Calculated properties

We ran optB86b-vdW on Cu₂NiSr in R-3m, #166 and found that its formation energy from the elements is -0.07 eV/atom.
When MgLa₂Ca in P4/mmm, #123 is calculated with mBEEF, the formation energy from the elements is -0.02 eV/atom.
We ran r2SCAN on Al₂TiSi₂ in P-3m1, #164 and found that its formation energy from the elements is -0.10 eV/atom.
When AgKRbSb in Ama2, #40 is calculated with vdW-DF-cx, the formation energy from the elements is -0.43 eV/atom.
We ran HSE06 on Al₅As₂Bi₃ in R3m, #160 and found that its formation energy from the elements is -0.20 eV/atom.
When Ba2CdAl2O6 in C2/m is calculated with r²SCAN+D3(BJ)-ATM, the formation energy from the elements is -2.61 eV/atom.
When Zn₄Mg₂S₅Se in Pmm2, #25 is calculated with r²SCAN+SOC, the formation energy from the elements is -0.97 eV/atom.
When chalcopyrite GaCuTe₂ is calculated with SCAN+rVV10 (remark: doubtful: it includes the strain energy of another functional's geometry), the formation energy from the elements is -0.26 eV/atom. When it is measured, the formation enthalpy is -168.2 kJ/mol.
When TaZr₃C in Pm-3m, #221 is calculated with HSE06, the formation energy from the elements is -0.22 eV/atom.
We ran r2SCAN on AgAuSr in P-6m2, #187 and found that its formation energy from the elements is -0.56 eV/atom.
When Ga₂BAlN₃Sb in Pm, #6 is calculated with PBEsol, the formation energy from the elements is -0.34 eV/atom.
When GaAu in I4₁/amd, #141 is calculated with HSE06 (remark: doubtful: it includes the strain energy of another functional's geometry), the formation energy from the elements is -0.06 eV/atom.
We ran PBEsol on LuFCl2 in C2/c and found that its formation energy from the elements is -2.85 eV/atom.
When Zn₃CdS₄ in Amm2, #38 is calculated with PET-MAD-S 1.6 (machine-learned potential), the formation energy from the elements is -0.95 eV/atom.
We ran PBEsol on YCo2B2 in I4/mmm and found that its formation energy from the elements is -0.63 eV/atom.
We ran r2SCAN on HgPb₃Te₄ in C2/m, #12 and found that its formation energy from the elements is -0.37 eV/atom.